Calculated properties

We ran optB86b-vdW on a neutral Ag-on-Pd antisite in Pd2AgSe4 in Fd-3m (56-atom cell) and found that its density of states within about 0.4 eV of the Fermi energy is 0.512 states/eV per atom.

When a (010) slab of Y2CuAl3 intermetallic in Cm, monoclinic (11.1 Å thick layer) is calculated with GGA-PBEsol, the workfunction is 3.88 eV.

When the (100) surface of AgZnPO4 in I-4 (7.7 Å film) is calculated with r2SCAN+rVV10, the conduction band minimum below the vacuum level is 4.59 eV.

We ran r2SCAN+SOC on the point defect Zn_{Mg} in BaSrMgIn intermetallic in F-43m, cubic (sublattice concentration 1/8) (remark: doubtful: it includes the strain energy of another functional's geometry) and found that its substitution energy is -0.20 eV.

We ran r2SCAN meta-GGA on AcTlSe2 (actinium thallium selenide) in R-3m, rhombohedral and found that its calculated smallest valence-to-conduction band gap at the same k-point is 2.295 eV.

We ran PET-MAD-S 1.6 (machine-learned potential) on As4 S1 Sc6 Te1 in C2/m, monoclinic and found that its V/N is 20.8 Å3/atom.

When the neutral point defect V_{Ti} (13-fold site) in Ti6PtGe2 (titanium platinum germanide) in P-62m, hexagonal (27-atom host supercell, chemical potentials taken from the elemental phases) is calculated with GGA-PBEsol, the E_f is 3.15 eV.

When a (001) slab of Sr3ZnIn intermetallic in Cmcm, orthorhombic (11.3 Å thick layer) is calculated with HSE06 hybrid DFT, the workfunction is 2.89 eV.

We ran r2SCAN meta-GGA on GeSc2Te4 in I-4 and found that its V/N is 37.5 Å3/atom.

When tetragonal SrMoO4 is calculated with HSE06 hybrid DFT, the calculated largest gap near E_F is 5.220 eV and the calculated energy separation between the highest filled and lowest empty states is 5.220 eV.

We ran MACE-MPA-0 (machine-learned potential) on the neutral point defect S_{Se} in Mo3 Re1 S6 Se2 in Pmm2, orthorhombic (24-atom host supercell, chemical potentials taken from the elemental phases) (remark: doubtful: it includes the strain energy of another functional's geometry) and found that its E_f is -0.69 eV.

When a (010) slab of Sc2V2O7 (scandium vanadium oxide) in C2/m, monoclinic (8.9 Å thick layer) is calculated with r2SCAN+D3(BJ), the maximum local spin moment is 0.819 μB.

We ran MACE-MPA-0 (machine-learned potential) on Ag3AuO4 (silver gold oxide) in P-1, triclinic and found that its V/N is 15.6 Å3/atom.

When Na2ZrCl6 (sodium zirconium chloride) in R-3, rhombohedral is calculated with GW (G₀W₀@r2SCAN), the calculated band-gap energy is 6.39 eV.

When the (10-10) surface of BaTlSb in P63mc (8.4 Å film) is calculated with r2SCAN meta-GGA, the conduction band minimum below the vacuum level is 2.77 eV.

When Ni3Ti-type ZrPd3 is calculated with OFR2, the density of states within about 0.4 eV of the Fermi energy is 0.197 states/eV per atom.

We ran rVV10 on the point defect La_{Ta} (site 2 of 2) in 1T'-TaTe2 in C2/m, monoclinic (with 16.7% lanthanum) and found that its density of states within about 0.4 eV of the Fermi energy is 0.614 states/eV per atom.

We ran HSE06 hybrid DFT on a neutral Hf vacancy (site 2 of 2) in Hf3Rh2NiInAl2 in Cm (27-atom cell) and found that its density of states within about 0.4 eV of the Fermi energy is 0.463 states/eV per atom.

When Al substituting for Si (site 4 of 6) in Si6Ge5Sn in Pm (1 in 24) is calculated with DFT-LDA (remark: doubtful: it includes the strain energy of another functional's geometry), the substitution energy is 0.61 eV.

When the (001) surface of Zr6Ru5Pd in Immm (13.8 Å film) is calculated with PET-MAD-S 1.6 (machine-learned potential), the surface energy σ is 2.22 J m-2.

We ran PBEsol+SOC on AlB2-type NbB2 and found that its density of states within about 0.4 eV of the Fermi energy is 0.345 states/eV per atom.

We ran r2SCAN meta-GGA on the (10-10) surface of Y3MnAl3Ge2 in P-62m (11.9 Å film) (remark: not the ground state) and found that its density of states within about 0.2 eV of the Fermi energy is 0.401 states/eV per atom, its spin polarization near E_F is -50.57 % and its maximum local spin moment is 3.258 μB.

We ran GGA-PBEsol on MgBe2Te3 (magnesium beryllium telluride) in Cc, monoclinic and found that its effective mass of electrons is 0.36 m₀.

We ran rMS-RPBEl on the point defect Te_{Se} (site 3 of 3) in Nb2 S5 Se3 W2 in P1, triclinic (sublattice concentration 1/6) and found that its density of states within about 0.4 eV of the Fermi energy is 0.382 states/eV per atom.